Simulation summary

Task: estimate the r²SCAN+U result for triclinic FeVO4.
Answer: modulus of rigidity (G) 43 GPa and E-modulus 113 GPa

Task: estimate the r2SCAN result for CuPt7N16 (#148).
Answer: modulus of rigidity (G) 175 GPa and E-modulus 436 GPa

Q: What does r2SCAN give for MnGe2 (#140)?
A: The modulus of rigidity (G) is 65 GPa and the E-modulus is 157 GPa.

Task: estimate the r²SCAN+rVV10 result for antiperovskite Tb3AlC.
Answer: modulus of rigidity (G) 66 GPa and E-modulus 157 GPa

Task: estimate the r2SCAN result for ScMn6Si6 (#191).
Answer: modulus of rigidity (G) 127 GPa and E-modulus 303 GPa

Task: estimate the r²SCAN+rVV10 result for In3BiTe (P21/m).
Answer: modulus of rigidity (G) 16 GPa and E-modulus 39 GPa

Q: What does r2SCAN give for TiTa4B6 (#65)?
A: The modulus of rigidity (G) is 235 GPa and the E-modulus is 556 GPa.

Task: estimate the r²SCAN+rVV10 result for NdBiO2Cl2 (#99).
Answer: modulus of rigidity (G) 41 GPa and E-modulus 104 GPa

Task: estimate the r²SCAN+rVV10 result for Li2In2SiS6 (Cc).
Answer: modulus of rigidity (G) 20 GPa and E-modulus 49 GPa

Task: estimate the r2SCAN result for FeAlSi (I4mm).
Answer: modulus of rigidity (G) 105 GPa and E-modulus 259 GPa

Q: What does r²SCAN+rVV10 give for monoclinic MnV2O6?
A: The modulus of rigidity (G) is 55 GPa and the E-modulus is 140 GPa.

Q: What does r2SCAN give for PtAsS (#29)?
A: The modulus of rigidity (G) is 37 GPa and the E-modulus is 101 GPa.